clean W(110) surface versus an a-HfO2 surface with 6.7 OH groups per nm², initial uptake of tetrakis(dimethylamido)hafnium after the inhibitor benzaldehyde (100 Pa; a full layer wherever it stays), precursor at 10 Pa by transition-state theory on r²SCAN+rVV10 (no better than guessing on published processes) (remark: this method missed its lab check on sticking probabilities; first steps on ideal surfaces, not a film's selectivity; one patch of a glass that a learned potential made; this approach missed its lab check on selectivity; uptake on W(110) may be too high) -> log10 of the uptake selectivity for W(110) over HfO2 (ratio of rates) at 150 °C -4.4, log10 of the uptake selectivity for W(110) over HfO2 (ratio of rates) at 250 °C -5.6, log10 of the uptake selectivity for W(110) over HfO2 (ratio of rates) at 350 °C -6.4